Computed values

crystal & case & functional & ionization energy [eV] \\
\hline
corundum-type gallia & (0001)-oriented surface, t$_{film}$ = 9.0 Å & AM05 & 6.85 \\